{"compound": "monoclinic Br8 K1 Pb2 Pu1", "space_group": "P2/m", "method": "r2SCAN+U", "energy of formation [eV per atom]": -1.5}
{"compound": "tetragonal Ca2 Mg1 Pt3 Zn4", "space_group": "P-4m2", "method": "r²SCAN", "energy of formation [eV per atom]": -0.7}
{"compound": "AuSbAs2", "space_group": "R3m", "method": "r²SCAN", "energy of formation [eV per atom]": 0.1}
{"compound": "Cs3LiCe2Te6", "space_group": "C2/m", "method": "r2SCAN+rVV10", "energy of formation [eV per atom]": -1.4}